Within r2SCAN, ZrTi3Sb4 (R3, no. 146) is found to have a reflectivity (450 nm) of 45 %, a reflectivity (550 nm) of 46 %, a reflectivity (633 nm) of 48 % and a reflectivity (650 nm) of 49 %.